Compound, System, Method, Remark, "Arrhenius activation energy of the defect diffusivity (q = +2, 100–400 °C) [eV]", "Common logarithm of the pre-exponential diffusion constant D₀ in cm² s⁻¹, charge state +2, 100 to 400 °C"
an O vacancy in amorphous Ga2O3, 180-atom sample no. 6, HSE06 (relaxed in HSE06) + transition-state theory with r²SCAN prefactors, a learned potential made the glass; not checked against measurements; corrected for the glass's own relaxation, 1.68, -1.5